Computed values

rev-vdW-DF2 with HSE06 band edges gives Na on Zr's site in HfZrO4 [Cmmm] (with the pure elements as reservoirs) (remark: not checked against measurements) a formation energy for E_F in the middle of the band gap of 6.72 eV and an equilibrium charge state for a mid-gap Fermi level of -3 e.
r2SCAN with HSE06 band edges gives the point defect Sb_{Ge} in α-quartz GeO2 [P3121] (each chemical potential set to the energy per atom of the pure element) (remark: not checked against measurements) a formation energy for E_F in the middle of the band gap of 1.66 eV and an equilibrium charge state for a mid-gap Fermi level of 1 e.
rev-vdW-DF2 with HSE06 band edges predicts that Sb on In's site in bixbyite In2O3 [Ia-3] (on the 8a site with 6 O neighbours at a mean 2.18 Å, with the pure elements as reservoirs) (remark: not checked against measurements) has a formation energy for E_F in the middle of the band gap of -1.38 eV and an equilibrium charge state for a mid-gap Fermi level of 2 e.
HSE06 predicts that the point defect C_{i} in rhombohedral BaTiO3 [R3m] (each chemical potential set to the energy per atom of the pure element) (remark: a lower state may be missing; not checked against measurements) has a formation energy for E_F in the middle of the band gap of 1.78 eV, an equilibrium charge state for a mid-gap Fermi level of 4 e, a charge-state +4 formation energy (E_F at the VB maximum) of -6.80 eV, a charge-state +2 formation energy (E_F at the VB maximum) of -0.95 eV, a charge-state -1 formation energy (E_F at the VB maximum) of 9.06 eV and a charge-state -2 formation energy (E_F at the VB maximum) of 12.79 eV.
rev-vdW-DF2 with HSE06 band edges predicts that the point defect Co_{Si} in zinc-blende Ge0.5Si0.5 [F-43m] (each chemical potential set to the energy per atom of the pure element) (remark: not checked against measurements) has a formation energy for E_F in the middle of the band gap of 1.52 eV and an equilibrium charge state for a mid-gap Fermi level of 0.00 e.
HSE06 predicts that the point defect I_{Ge} in Ge-I (each chemical potential set to the energy per atom of the pure element) (remark: an unsure finite-size correction; not checked against measurements) has a formation energy for E_F in the middle of the band gap of 3.58 eV, an equilibrium charge state for a mid-gap Fermi level of 1 e, a charge-state +2 formation energy (E_F at the VB maximum) of 2.92 eV, a charge-state +1 formation energy (E_F at the VB maximum) of 3.20 eV and a charge-state 0 formation energy (E_F at the VB maximum) of 3.79 eV.
rev-vdW-DF2 with HSE06 band edges gives the point defect In_{C} in 4H-SiC (Wyckoff position 2b, coordinated by 4 Si at an average distance of 1.88 Å, chemical potentials referenced to the elemental phases (Δμ_i = 0)) (remark: not converged with the cell's size; not checked against measurements) a formation energy for E_F in the middle of the band gap of 9.49 eV and an equilibrium charge state for a mid-gap Fermi level of 1 e.
rev-vdW-DF2 with HSE06 band edges predicts that the point defect C_{i} in hexagonal La2O3 (each chemical potential set to the energy per atom of the pure element) (remark: a lower state may be missing; not checked against measurements) has a formation energy for E_F in the middle of the band gap of 4.03 eV and an equilibrium charge state for a mid-gap Fermi level of 4 e.
rev-vdW-DF2 with HSE06 band edges predicts that interstitial Al in 2H-WSe2 [P63/mmc] (with the pure elements as reservoirs) (remark: a lower state may be missing; not checked against measurements) has a formation energy for E_F in the middle of the band gap of 2.07 eV and an equilibrium charge state for a mid-gap Fermi level of 1 e.
rev-vdW-DF2 with HSE06 band edges predicts that the point defect Ti_{i} in fluorite CaF2 (each chemical potential set to the energy per atom of the pure element) (remark: a lower state may be missing; an unsure finite-size correction; not checked against measurements) has a formation energy for E_F in the middle of the band gap of 0.57 eV and an equilibrium charge state for a mid-gap Fermi level of 2 e.
rev-vdW-DF2 with HSE06 band edges gives the point defect Cl_{As} in cubic AlAs (each chemical potential set to the energy per atom of the pure element) (remark: not checked against measurements) a formation energy for E_F in the middle of the band gap of 0.74 eV and an equilibrium charge state for a mid-gap Fermi level of 2 e.
rev-vdW-DF2 with HSE06 band edges predicts that the point defect Co_{Hf} in m-HfO2 (each chemical potential set to the energy per atom of the pure element) (remark: not checked against measurements) has a formation energy for E_F in the middle of the band gap of 8.72 eV and an equilibrium charge state for a mid-gap Fermi level of -2 e.
r2SCAN with HSE06 band edges gives the point defect Mg_{i} in Al7BN8 [Cm] (ordered alloy, chemical potentials referenced to the elemental phases) (remark: a lower state may be missing; not checked against measurements) a formation energy for E_F in the middle of the band gap of 1.79 eV and an equilibrium charge state for a mid-gap Fermi level of 2 e.
HSE06 gives the point defect In_{Al} in ordered Sc0.125Al0.875N [Cm] (ordered-alloy cell, site 2a, N coordination number 4, mean distance to these N atoms 1.91 Å, with elemental reference states as the atomic chemical potentials) (remark: not checked against measurements) a formation energy for E_F in the middle of the band gap of 3.39 eV, an equilibrium charge state for a mid-gap Fermi level of 0.00 e, a charge-state 0 formation energy (E_F at the VB maximum) of 3.39 eV, a charge-state -1 formation energy (E_F at the VB maximum) of 8.56 eV and a charge-state -2 formation energy (E_F at the VB maximum) of 13.75 eV.
rev-vdW-DF2 with HSE06 band edges predicts that a B substitutional on Zn in SeZn (atoms exchanged with reservoirs of the pure elements) (remark: not checked against measurements) has a formation energy for E_F in the middle of the band gap of 2.19 eV and an equilibrium charge state for a mid-gap Fermi level of 1 e.
r2SCAN with HSE06 band edges predicts that the point defect Ta_{Mg} in rutile MgF2 [P42/mnm] (each chemical potential set to the energy per atom of the pure element) (remark: an unsure finite-size correction; not checked against measurements) has a formation energy for E_F in the middle of the band gap of 3.99 eV and an equilibrium charge state for a mid-gap Fermi level of 2 e.
r2SCAN with HSE06 band edges predicts that the point defect Cl_{i} in YAG (Y3Al5O12) (each chemical potential set to the energy per atom of the pure element) (remark: a lower state may be missing; the guest may have taken a host atom's site; not checked against measurements) has a formation energy for E_F in the middle of the band gap of 5.37 eV and an equilibrium charge state for a mid-gap Fermi level of -1 e.
rev-vdW-DF2 with HSE06 band edges predicts that the point defect Ta_{In} in zinc-blende InP [F-43m] (each chemical potential set to the energy per atom of the pure element) (remark: not checked against measurements) has a formation energy for E_F in the middle of the band gap of 1.25 eV and an equilibrium charge state for a mid-gap Fermi level of 1 e.
r2SCAN+rVV10 with HSE06 band edges predicts that the point defect S_{Se} in wurtzite CdSe (each chemical potential set to the energy per atom of the pure element) (remark: not checked against measurements) has a formation energy for E_F in the middle of the band gap of -0.09 eV and an equilibrium charge state for a mid-gap Fermi level of 0.00 e.
r2SCAN with HSE06 band edges gives the point defect Ta_{B} in c-BAs (each chemical potential set to the energy per atom of the pure element) (remark: not checked against measurements) a formation energy for E_F in the middle of the band gap of 5.03 eV and an equilibrium charge state for a mid-gap Fermi level of 0.00 e.
HSE06 predicts that W on Sc's site in cubic Sc2O3 [Ia-3] (on the 8a site with 6 O neighbours at a mean 2.12 Å, with the pure elements as reservoirs) (remark: a hybrid suits this metal reservoir poorly; not checked against measurements) has a formation energy for E_F in the middle of the band gap of 4.82 eV, an equilibrium charge state for a mid-gap Fermi level of 2 e, a charge-state +3 formation energy (E_F at the VB maximum) of -3.59 eV, a charge-state +2 formation energy (E_F at the VB maximum) of -0.89 eV, a charge-state +1 formation energy (E_F at the VB maximum) of 2.56 eV and a charge-state 0 formation energy (E_F at the VB maximum) of 6.59 eV.
HSE06 gives the point defect Mn_{i} in rutile (TiO2) (each chemical potential set to the energy per atom of the pure element) (remark: a lower state may be missing; a hybrid suits this metal reservoir poorly; not checked against measurements) a formation energy for E_F in the middle of the band gap of -3.76 eV, an equilibrium charge state for a mid-gap Fermi level of 4 e, a charge-state +4 formation energy (E_F at the VB maximum) of -10.57 eV, a charge-state +3 formation energy (E_F at the VB maximum) of -8.52 eV, a charge-state +2 formation energy (E_F at the VB maximum) of -5.49 eV and a charge-state +1 formation energy (E_F at the VB maximum) of -2.25 eV.
r2SCAN+rVV10 with HSE06 band edges gives the point defect Na_{i} in 1T-HfS2 (each chemical potential set to the energy per atom of the pure element) (remark: a lower state may be missing; not checked against measurements) a formation energy for E_F in the middle of the band gap of -2.01 eV and an equilibrium charge state for a mid-gap Fermi level of 1 e.
r2SCAN with HSE06 band edges predicts that the point defect Zn_{Ta} in B-Ta2O5 (each chemical potential set to the energy per atom of the pure element) (remark: not checked against measurements) has a formation energy for E_F in the middle of the band gap of 7.71 eV and an equilibrium charge state for a mid-gap Fermi level of -3 e.
r2SCAN with HSE06 band edges gives the point defect Pb_{Y} in C-type Y2O3 (site 8a, first shell 6 × O at 2.28 Å on average, μ_i = μ_i(elemental)) (remark: not checked against measurements) a formation energy for E_F in the middle of the band gap of 7.36 eV and an equilibrium charge state for a mid-gap Fermi level of -1 e.
rev-vdW-DF2 with HSE06 band edges predicts that the point defect Ga_{B} in h-BN [P63/mmc] (each chemical potential set to the energy per atom of the pure element) (remark: not converged with the cell's size; not checked against measurements) has a formation energy for E_F in the middle of the band gap of 4.54 eV and an equilibrium charge state for a mid-gap Fermi level of 0.00 e.
HSE06 predicts that N on Te's site in 2H-MoTe2 [P63/mmc] (with the pure elements as reservoirs) (remark: not checked against measurements) has a formation energy for E_F in the middle of the band gap of 1.24 eV, an equilibrium charge state for a mid-gap Fermi level of -1 e, a charge-state 0 formation energy (E_F at the VB maximum) of 1.30 eV and a charge-state -1 formation energy (E_F at the VB maximum) of 1.85 eV.
r2SCAN with HSE06 band edges gives the point defect Ca_{Ga} in wurtzite GaN [P63mc] (each chemical potential set to the energy per atom of the pure element) (remark: not converged with the cell's size; not checked against measurements) a formation energy for E_F in the middle of the band gap of 1.25 eV and an equilibrium charge state for a mid-gap Fermi level of -1 e.
rev-vdW-DF2 with HSE06 band edges gives the point defect Cu_{Ge} in ordered Ge0.25Si0.75 [P-4m2] (ordered alloy, chemical potentials referenced to the elemental phases) (remark: not checked against measurements) a formation energy for E_F in the middle of the band gap of 1.91 eV and an equilibrium charge state for a mid-gap Fermi level of -1 e.
rev-vdW-DF2 with HSE06 band edges predicts that the point defect Ru_{Mo} in 3R-MoS2 (each chemical potential set to the energy per atom of the pure element) (remark: not checked against measurements) has a formation energy for E_F in the middle of the band gap of 2.97 eV and an equilibrium charge state for a mid-gap Fermi level of 0.00 e.
r2SCAN with HSE06 band edges predicts that the point defect Si_{Pb} in tetragonal perovskite PbTiO3 (each chemical potential set to the energy per atom of the pure element) (remark: not checked against measurements) has a formation energy for E_F in the middle of the band gap of -1.36 eV and an equilibrium charge state for a mid-gap Fermi level of 2 e.
r2SCAN with HSE06 band edges gives the point defect Au_{Mg} in periclase (MgO) (each chemical potential set to the energy per atom of the pure element) (remark: not checked against measurements) a formation energy for E_F in the middle of the band gap of 8.40 eV and an equilibrium charge state for a mid-gap Fermi level of 0.00 e.